Computed values

[r²SCAN+rVV10] isolated slab with 6 metal-atom layers built from bulk ferroelectric Pca21 HfO2 in the (001) orientation, polar axis ∥ c, H2O adsorbed on both sides (4 per side per 26 Å² cell), the positive side losing 1 H⁺ per cell to the negative side (remark: not checked against measurements): polar displacement at the film centre normalised to bulk, projected on the bulk polarisation direction = 108 %, magnitude of the in-plane cation off-centering relative to the anions at the slab center = 0.005 Å, mid-film polar displacement δz (cations relative to anions, z toward the positive face) = 0.312 Å
[r²SCAN+rVV10] isolated slab with 6 metal-atom layers built from bulk ferroelectric Pca21 ZrO2 in the (101) orientation, polar axis ∥ c, H2O adsorbed on both sides (3 per side per 37 Å² cell), the positive side losing 1 H⁺ per cell to the negative side (remark: not checked against measurements): polar displacement at the film centre normalised to bulk, projected on the bulk polarisation direction = 106 %, magnitude of the in-plane cation off-centering relative to the anions at the slab center = 0.207 Å, mid-film polar displacement δz (cations relative to anions, z toward the positive face) = 0.227 Å